First-principles data

formula, space group, case, measured, method, "calculated direct gap Eg,dir [eV]"
tetragonal PbTiO₃, #99, -, -, vdW-DF2, 2.441
GaBAs2, R3m, -1.5% uniaxial strain along [0001], -, DFT (PBEsol), 0.266
InAl₂N₃, #119, -, -, HSE06@PBE, 2.914
α-GaN, -, (112̄0) plane strained biaxially by -1.6%, unstrained GaN (P63mc): band gap = 3.4 eV (bulk), HSE06@PBE, 3.337
NaCl-type BaS, -, -, "smallest direct gap = 3.94 eV (NaCl type, single crystal, 2 K, direct gap at X point)", PBE0, 3.903
Na₂O, #225, pressurized to 10 GPa, -, HSE06@PBE, 4.177
AlB₂N₂P, #119, -, -, rSCAN, 1.611
ScAlN2, P3m1, "+2.4% biaxial strain in the (0001) plane, other dimensions held", -, WC, 2.962
CaMg2As2, P-3m1, -, -, GW (G₀W₀@PBE), 2.463
delafossite CuRhO2, R-3m, -, -, r2SCAN meta-GGA, 1.418
rock-salt MgS, #225, -, -, HSE06@PBE, 4.944
KF, Fm-3m, -, band gap = 10.7 eV (rocksalt), PW91, 6.339